ZrCl4 (space group P2/c), scheme: MBD-FI, parts: chains
functional: HSE06+TS
interchain Eb (HSE06+TS): 141 meV/Å